Simulation summary

* Ti_i in amorphous HfSiO₄, charge state +1, averaged over the lowest-energy site in each cell: r2SCAN meta-GGA (remark: this method missed its lab check; a learned potential made the glass; charge or spin leaves the guest in some cells) nearest-neighbor distance of Ti 2.01 Å